formula & symmetry & theory & remark & E$_f$ [eV per atom] \\
\hline
sodium potassium silver oxide NaK$_2$AgO$_2$ & I4/mmm & PBEsol+D3 & doubtful: it includes the strain energy of another functional's geometry & -1.00 \\
intermetallic MgYRh$_4$ & F$\bar{4}$3m & optB88-vdW & doubtful: it includes the strain energy of another functional's geometry & -0.57 \\
rhenium boride ReB$_3$ & R$\bar{3}$m & SevenNet-0 (machine-learned potential) & doubtful: it relaxed to a cell whose proportions differ from the given one's by over 8% & -0.19 \\
CaTeF$_6$ & Fm$\bar{3}$m & DFT (r2SCAN) & - & -2.91 \\
PbSi5 & C2/m & MACE-MPA-0 (machine-learned potential) & - & 0.19 \\
Sc5AuS8 & F-43m & r²SCAN+SOC & - & -1.93 \\
palladium silver gold oxide Pd$_3$Ag$_2$AuO$_6$ & P2/m & DFT (LDA) & - & -0.58 \\
intermetallic AuZn$_2$ & C2/m & DFT (r2SCAN) & - & -0.15 \\
intermetallic PtAl$_7$ & Fm$\bar{3}$m & hybrid DFT (HSE06) & doubtful: it includes the strain energy of another functional's geometry & -0.29 \\
magnesium copper phosphide MgCuP & P4/nmm & WC & doubtful: it includes the strain energy of another functional's geometry & -0.46 \\
K2GaScO4 & P2/m & r²SCAN+rVV10 & - & -2.50 \\
strontium gallium aluminum sulfide SrGaAlS$_4$ & P4/nbm & hybrid DFT (HSE06) & - & -1.47 \\
TaV3Mo4 & Pmmm & DFT (r2SCAN) & - & -0.12 \\
indium gallium aluminum antimonide InGa$_2$AlSb$_4$ & P$\bar{4}$2m & r²SCAN+rVV10 & - & -0.19 \\
TiReS$_2$Te$_2$ & P3m1 & rVV10 & - & -0.48 \\
Sc$_3$IrGa$_2$AlGe$_2$ & Amm2 & PET-OMAD-S (machine-learned potential) & - & -0.85 \\